With r2SCAN on r2SCAN+rVV10 geometries, we obtain for a surface Ir atom (bonded to 9 Ir, and to Br of the adsorbate; 1.2 Å below the adsorbate-free surface's top heavy atom) beside intact adsorbed Br2 on Ir(111)-(2×2)-O (θ = 1/4, fcc sites) (0.98 nm⁻² coverage) (remark: at best metastable, as a reacted form is lower) a ground-state partial charge on Ir from Bader analysis of 0.01 e and a Bader atomic charge q(Ir) in the core-hole final state, hole charge counted of -0.15 e.